Computed values

PBEsol predicts that ZrGe (space group Pnma) (-2.25% biaxial strain in the (001) plane, other dimensions held) has a density of states within about 0.2 eV of the Fermi level of 0.219 states/eV per atom, an energy relative to the unstrained cell of 21.01 meV/atom and a mean in-plane stress, positive in tension of -8.293 GPa.
PET-MAD-S 1.6 (machine-learned potential) gives In4GaP4Bi (space group R3m) (-3% biaxial strain in the (0001) plane, other dimensions held) an energy relative to the unstrained cell of 21.66 meV/atom and a mean in-plane stress, positive in tension of -4.591 GPa.
MACE-MPA-0 (machine-learned potential) predicts that MgCdZnTe3 (space group P6_3mc) has a bulk modulus of 38 GPa.
SevenNet-l3i5 (machine-learned potential) gives perovskite KNiF3 (space group Pm-3m) (+1.5% biaxial strain in the (001) plane, other dimensions held) an energy relative to the unstrained cell of 3.403 meV/atom and a mean in-plane stress, positive in tension of 2.589 GPa.
r²SCAN gives LiScPdGe (space group P4_222) a formation energy of -0.48 eV per atom.
When Te (P3121) is measured, the band gap is 0.33 eV (298 K) and the hole mass is 0.19 m_e (density-of-states). HSEsol predicts that tellurium (space group P4_1) has a computed smallest direct gap of 1.026 eV and a hole mass (harmonic mean over directions) of 0.339 m_e.
PBEsol gives BeCuGaSe3 (space group Cc) a computed band gap of 0.92 eV.
GW (G₀W₀@HSE06) gives Pt2Ge2TeSe (space group P21) (-1% uniaxial strain along [010]) a computed smallest direct gap of 1.544 eV.
r²SCAN predicts that Ta7In (space group Cmmm) has a volume of 18.5 Å³ per atom.
rVV10 predicts that C6H6Se4 (space group P2_1) (at 1 GPa) has a mean electron effective mass of 2.39 electron masses.
MS-B86bl predicts that GdNbSe4 (space group C2/c) has a density of states within about 0.4 eV of the Fermi level of 0.131 states/eV per atom, a spin polarisation near the Fermi level of 8.29 % and a largest spin moment on one atom of 6.834 μB.
HSE06 gives Cd4HgTe2Se3 (space group Cm) (+1.5% biaxial strain in the (100) plane) a computed band gap of 0.47 eV.
HSE06 gives SrPd2Si2 (space group P4/nmm) a computed band gap of 0.00 eV.
r²SCAN predicts that MgZr4InC2 (space group P-6m2) has a volume of 18.8 Å³ per atom.
r²SCAN gives Pd3Pb4 (space group R-3m) a volume of 23.6 Å³ per atom.
SCAN gives CV2 (space group P-3m1) (-2% biaxial strain in the (11-20) plane) (remark: doubtful: the average over energy may be far from the value at the Fermi level itself, and can even change the other way) a density of states within about 0.2 eV of the Fermi level of 0.410 states/eV per atom.